Crystal; Symmetry; Case; experimental value; Functional; Result
Sc2InN3; C2/m, no. 12; Pb substituting for In, 16.7% Pb substitution; -; PBEsol; "lattice constant a 10.63 Å; lattice constant b 3.232 Å; lattice constant c 9.108 Å; mean distance from the doped site to its 6 nearest neighbours 2.392 Å; change in volume per atom 1.430 %"
rhombohedral Sb2Se3; -; freestanding sheet, N = 2 layers; Sb2Se3 (Pnma): electron affinity 4.15 eV; PBE+D3(BJ); electron affinity 4.88 eV
Mn3Co2Ni7; P2/m, no. 10; neutral missing Ni atom (site 2 of 5), 24-atom supercell; -; r²SCAN; "density of states within about 0.4 eV of the Fermi level 0.684 states/eV per atom; spin polarisation near the Fermi level -47.48 %; net spin moment of the cell 38.45 μB; largest spin moment on one atom 3.608 μB"
PdNi2; C2/c, no. 15; (001) face, slab thickness = 6.3 Å; -; vdW-DF; "density of states within about 0.2 eV of the Fermi level 1.781 states/eV per atom; spin polarisation near the Fermi level -83.88 %; largest spin moment on one atom 0.793 μB"